Computed values

Crystal & Space group & System & Method & Result \\
\hline
Ni5Cu & P-6m2, hexagonal & (0001)-plane biaxial strain: +1.5%, cell clamped out of plane & DFT (PBEsol) & mean NN distance 2.466 angstrom; shortest center-to-vertex distance in the Cu coordination polyhedron 2.490 angstrom; longest Cu–neighbour distance in the first coordination sphere 2.522 angstrom \\
RuCo2CuAl4 & I4/mmm, tetragonal & (001)-plane biaxial strain: +1.5%, cell clamped out of plane & r2SCAN meta-GGA & mean NN distance 2.478 angstrom; shortest center-to-vertex distance in the Co coordination polyhedron 2.434 angstrom; longest Co–neighbour distance in the first coordination sphere 2.518 angstrom \\
Al3BNP3 & Cm, monoclinic & (010)-plane biaxial strain: +2%, cell clamped out of plane & r2SCAN meta-GGA & mean NN distance 2.010 angstrom; shortest center-to-vertex distance in the B coordination polyhedron 1.637 angstrom; longest B–neighbour distance in the first coordination sphere 1.637 angstrom \\
Ba2WCuO6 & I4/mmm, tetragonal & (001)-plane biaxial strain: +2%, cell clamped out of plane & r2SCAN meta-GGA & mean NN distance 2.133 angstrom; shortest center-to-vertex distance in the Cu coordination polyhedron 2.050 angstrom; longest Cu–neighbour distance in the first coordination sphere 2.050 angstrom \\
In7GaP2As6 & Pmm2, orthorhombic & (001)-plane biaxial strain: +2%, cell clamped out of plane & r2SCAN meta-GGA & mean NN distance 2.592 angstrom; shortest center-to-vertex distance in the As coordination polyhedron 2.512 angstrom; longest As–neighbour distance in the first coordination sphere 2.697 angstrom \\
HfCuPb & P63/mmc, hexagonal & at the lattice parameters of HfCuSn & r2SCAN meta-GGA & mean NN distance 2.720 angstrom; mean distance between the lead site and the 3 closest atoms 2.570 angstrom \\
LaIrBiO6 & P-31c & on the lattice of LaIrSbO6 & r2SCAN meta-GGA & mean NN distance 2.032 angstrom; mean distance between the bismuth site and the 6 closest atoms 2.133 angstrom \\
FeMn3Ni3 & P1 & on the lattice of FeMn3Pd3 & DFT (PBEsol) & mean NN distance 2.545 angstrom; mean distance between the nickel site and the 12 closest atoms 2.636 angstrom \\
MnF3 & C2/c, monoclinic & up-up-down-down magnetic structure & DFT (PBEsol) & mean NN distance 1.910 angstrom \\
BaCF & C2/m, monoclinic & shear strain of +1.5% between the [100] and [010] directions & HSE06 hybrid DFT & mean NN distance 2.188 angstrom; shortest center-to-vertex distance in the C coordination polyhedron 1.251 angstrom; longest C–neighbour distance in the first coordination sphere 1.251 angstrom \\
CeAuGe & P63mc, hexagonal & (11-20)-plane biaxial strain: -2.4%, cell clamped out of plane & DFT (PBEsol) & mean NN distance 2.690 angstrom; shortest center-to-vertex distance in the Au coordination polyhedron 2.520 angstrom; longest Au–neighbour distance in the first coordination sphere 2.540 angstrom \\
δ′-NbN & P63/mmc & +3.38% shear strain between [0001] and [1-100] & r2SCAN meta-GGA & mean NN distance 2.179 angstrom; shortest center-to-vertex distance in the N coordination polyhedron 2.175 angstrom; longest N–neighbour distance in the first coordination sphere 2.249 angstrom \\